DFT results

Within MS1, InAl2Ga3Te3Se3 (Cm) (remark: doubtful: it includes the strain energy of another functional's geometry) is found to have an energy of mixing from InGa5Te3Se3 and InAl5Te3Se3 in the Cm structure of -18.62 meV/atom.
Within HSE06+D3(BJ), Ga2Al3InTe3Se3 (Cm) (remark: doubtful: it includes the strain energy of another functional's geometry) is found to have an energy of mixing from InGa5Te3Se3 and InAl5Te3Se3 in the Cm structure of -5.670 meV/atom.